{"formula": "BaYInO4", "sg": "P21/c", "xc": "r²SCAN", "effective mass of electrons [m0]": 0.38}
{"formula": "NASICON CuTi2P3O12", "xc": "r²SCAN", "effective mass of electrons [m0]": 5.40}
{"formula": "CmP5", "sg": "P21/m", "xc": "r²SCAN", "effective mass of electrons [m0]": 0.71}
{"formula": "cubic antiperovskite Ca3PN", "xc": "r²SCAN", "effective mass of electrons [m0]": 0.40}
{"formula": "C3H9AlCl2OSi", "sg": "P21/c", "xc": "r²SCAN+rVV10", "effective mass of electrons [m0]": 0.56}
{"formula": "Ca2CmTaO6", "sg": "Pc", "xc": "r²SCAN", "effective mass of electrons [m0]": 2.60}
{"formula": "Tl2CdFeCl6", "sg": "P4mm", "xc": "r²SCAN+U+rVV10", "effective mass of electrons [m0]": 0.36}
{"formula": "WAcYO6", "sg": "P312", "xc": "r²SCAN", "effective mass of electrons [m0]": 2.90}
{"formula": "PbHg2ZnF8", "sg": "P2/m", "xc": "r²SCAN", "effective mass of electrons [m0]": 1.60}
{"formula": "C4H6N6O5", "sg": "P21", "xc": "r²SCAN+rVV10", "effective mass of electrons [m0]": 42.00}
{"formula": "Sr3GeS4", "sg": "Pmmm", "xc": "r²SCAN+rVV10", "effective mass of electrons [m0]": 0.24}
{"formula": "GaNiTlO4", "sg": "Imma", "xc": "r²SCAN+U", "effective mass of electrons [m0]": 0.21}
{"formula": "γ-tungstia", "xc": "r²SCAN", "effective mass of electrons [m0]": 0.46, "experiment": "electron mass 0.9 m_e (298 K, approximate value)"}
{"formula": "InBi2K3S6", "sg": "C2/m", "xc": "r²SCAN+rVV10", "effective mass of electrons [m0]": 0.35}
{"formula": "Sn2Ca6NF", "sg": "Fm-3m", "xc": "r²SCAN", "effective mass of electrons [m0]": 0.13}
{"formula": "Li2PbGeS4", "sg": "I-42m", "xc": "r²SCAN", "effective mass of electrons [m0]": 0.47}
{"formula": "In2Sr3As4", "sg": "C2/m", "xc": "r²SCAN+rVV10", "effective mass of electrons [m0]": 0.33}
{"formula": "CdMg2Br6", "sg": "P-31m", "xc": "r²SCAN+rVV10", "effective mass of electrons [m0]": 0.39}
{"formula": "Li10N3I", "sg": "P-6m2", "xc": "r²SCAN", "effective mass of electrons [m0]": 0.43}
{"formula": "Cm2Sn2O7", "sg": "Fd-3m", "xc": "r²SCAN", "effective mass of electrons [m0]": 0.31}
{"formula": "Tl3ScB2O6", "sg": "P-3m1", "xc": "r²SCAN", "effective mass of electrons [m0]": 0.71}
{"formula": "Cs2Pu3RuO12", "sg": "C2/m", "xc": "r²SCAN", "effective mass of electrons [m0]": 2.00}
{"formula": "VZrSi2O7", "sg": "C2", "xc": "r²SCAN+U", "effective mass of electrons [m0]": 3.50}
{"formula": "argentic fluoride (AgF2)", "sg": "Cmce", "xc": "r²SCAN+rVV10", "effective mass of electrons [m0]": 1.90}